Simulation summary

When the nitrogen interstitial (N(i)) in cubic diindium trioxide (charge +2, spin 1/2, about C1 symmetry, nucleus: In with 5 O at 2.08 to 2.20 Å, 3.49 Å from the atom with the most spin) is calculated with DFT-HSE06, the ¹¹⁵In nuclear quadrupole coupling constant is 148 MHz, the ηQ is 0.82, the ∫(ρ↑ − ρ↓) dV over the atom's Voronoi cell is 0.002 electrons, the l = 1 component of the spin population in the atom's PAW sphere is 0.001 electrons and the d-projected spin magnetization within the atom's PAW sphere is 0.001 electrons.